Calculated properties

| compound | symmetry | method | E(VB) − E(VB−1) [eV] |
|---|---|---|---|
| C14H12N4O4 | P-1 | r2SCAN+rVV10 | 0.07 |
| NaSrBr2Cl | Cmcm | r2SCAN+rVV10 | 0.18 |
| Li4Tb3BiSe8 | R-3m | DFT (r2SCAN) | 0.13 |
| Ba3MgGe2O8 | P-3m1 | DFT (r2SCAN) | 0.02 |
| Na5AuSe12 | P21 | r2SCAN+rVV10 | 0.00 |
| C3H9AlCl3P | P21/m | r2SCAN+rVV10 | 0.00 |
| half-Heusler TiNiPb | - | DFT (r2SCAN) | 0.00 |
| YCd3P3 | P63/mmc | DFT (r2SCAN) | 0.00 |
| KNbSi2O7 | P4bm | DFT (r2SCAN) | 0.00 |
| KTe2O6 | C2/m | DFT (r2SCAN) | 0.01 |
| Ca4Nb2O9 | P1 | DFT (r2SCAN) | 0.05 |
| NaCN2H | Pbcm | DFT (r2SCAN) | 0.00 |